Calculated properties

Formula; Case; Theory; Remark; Result
In-Ga-Zn oxide (amorphous, 3:2:1 metal atomic ratio); "Ga atom (bonded to 5 O; 3.46 Å from the defect) at interstitial H (charge +1; as a hydroxyl; nearest metals In at 2.6 Å, In at 2.7 Å, In at 2.7 Å, Ga at 2.8 Å and In at 3.0 Å)"; HSE06 on r2SCAN geometries; "such values missed their lab check; a learned potential made the glass"; ⁷¹Ga NMR quadrupolar coupling parameter C_Q 19.8 MHz
amorphous gallium zinc oxide with an atomic Ga:Zn ratio of 5:1; Ga atom (bonded to 5 O at 1.87 to 2.04 Å) (the lower in coupling of 2 such), quenched structure 7, no defects; DFT (r2SCAN); "such values missed their lab check; a learned potential made the glass"; "⁷¹Ga NMR quadrupolar coupling parameter C_Q -17.9 MHz; EFG asymmetry parameter η 0.86"
amorphous Ga-Zn oxide (Ga:Zn = 2:1); Ga atom (bonded to 4 O at 1.83 to 1.89 Å) (the lower in coupling of 2 such), defect-free, quenched sample 3; HSE06 on r2SCAN geometries; "such values missed their lab check; a learned potential made the glass; the sign means little, as η is near 1"; ⁷¹Ga NMR quadrupolar coupling parameter C_Q -13.3 MHz
amorphous indium gallium oxide with an atomic In:Ga ratio of 1:2; "Ga atom (bonded to 4 O; 3.14 Å from the defect) at interstitial H (charge -1; as a hydroxyl; nearest metals Ga at 2.5 Å, Ga at 2.6 Å, In at 2.8 Å, In at 3.0 Å and In at 3.1 Å)"; LAK on r2SCAN geometries; "such values missed their lab check; a learned potential made the glass; metals trap two of the electrons, and in HSE06 such forms are almost never as stable as charge +1; includes a lasting rearrangement of the glass"; ⁷¹Ga NMR quadrupolar coupling parameter C_Q 13.8 MHz
In-Ga-Zn oxide (amorphous, 1:4:1 metal atomic ratio); "Ga atom (bonded to 4 O; 2.83 Å from the defect) at interstitial H (charge -1; as H on metal; nearest metals Zn at 1.7 Å, In at 1.8 Å, Ga at 2.8 Å, Ga at 2.9 Å and Ga at 3.4 Å)"; LAK on r2SCAN geometries; "such values missed their lab check; a learned potential made the glass; usually not the lowest form at this charge"; ⁷¹Ga NMR quadrupolar coupling parameter C_Q -15.1 MHz
amorphous Ga2O3; "Ga atom (bonded to 4 O; 2.70 Å from the defect) at interstitial H (charge -1; as a hydroxyl; nearest metals Ga at 2.5 Å, Ga at 2.5 Å, Ga at 2.7 Å, Ga at 3.2 Å and Ga at 3.2 Å)"; DFT (r2SCAN); "such values missed their lab check; a learned potential made the glass; metals trap two of the electrons"; "⁷¹Ga NMR quadrupolar coupling parameter C_Q 18.9 MHz; EFG asymmetry parameter η 0.48"
In-Ga-Zn oxide (amorphous, 2:3:1 metal atomic ratio); Ga atom (bonded to 4 O at 1.82 to 1.89 Å), quenched structure 3, no defects; HSE06 on r2SCAN geometries; "such values missed their lab check; a learned potential made the glass"; ⁷¹Ga NMR quadrupolar coupling parameter C_Q 17.2 MHz
In-Ga-Zn oxide (amorphous, 1:3:6 metal atomic ratio); Ga atom (bonded to 4 O at 1.81 to 1.86 Å), quenched structure 7, no defects; HSE06 on r2SCAN geometries; "such values missed their lab check; a learned potential made the glass"; ⁷¹Ga NMR quadrupolar coupling parameter C_Q -13.6 MHz
In-Ga-Zn oxide (amorphous, 2:2:1 metal atomic ratio); "Ga atom (bonded to 4 O; 2.67 Å from the defect) at interstitial H (charge -1; as a hydroxyl; nearest metals In at 2.6 Å, Ga at 2.7 Å, In at 2.8 Å, Ga at 2.8 Å and In at 2.8 Å)"; LAK on r2SCAN geometries; "such values missed their lab check; a learned potential made the glass; metals trap two of the electrons, and in HSE06 such forms are almost never as stable as charge +1; includes a lasting rearrangement of the glass"; ⁷¹Ga NMR quadrupolar coupling parameter C_Q 15.2 MHz
amorphous indium gallium oxide with an atomic In:Ga ratio of 1:5; "Ga atom (bonded to 4 O; 2.93 Å from the defect) at an O vacancy (charge +2; the missing O was bonded to 3 Ga; nearest metals Ga at 2.2 Å, Ga at 2.6 Å, Ga at 2.9 Å, Ga at 3.1 Å and Ga at 3.1 Å)"; LAK on r2SCAN geometries; "such values missed their lab check; a learned potential made the glass; the sign means little, as η is near 1"; ⁷¹Ga NMR quadrupolar coupling parameter C_Q -12.4 MHz
amorphous In-Ga-Zn oxide (In:Ga:Zn = 2:1:3); "Ga atom (bonded to 4 O; to 5 O without the defect; 3.48 Å from the defect) at an O vacancy holding one H (charge -1; as H on metal; the missing O was bonded to 3 In and 1 Zn; nearest metals In at 2.0 Å, In at 2.1 Å, Zn at 2.4 Å, Zn at 3.2 Å and Zn at 3.2 Å)"; DFT (r2SCAN); "such values missed their lab check; a learned potential made the glass; it may ionize in a larger cell; metals trap two of the electrons, and in HSE06 such forms are almost never as stable as charge +1; includes a lasting rearrangement of the glass"; "⁷¹Ga NMR quadrupolar coupling parameter C_Q 20.4 MHz; EFG asymmetry parameter η 0.43"
In-Ga-Zn oxide (amorphous, 5:1:6 metal atomic ratio); Ga atom (bonded to 4 O at 1.82 to 1.97 Å), quenched structure 6, no defects; DFT (r2SCAN); "such values missed their lab check; a learned potential made the glass"; "⁷¹Ga NMR quadrupolar coupling parameter C_Q 25.1 MHz; EFG asymmetry parameter η 0.49"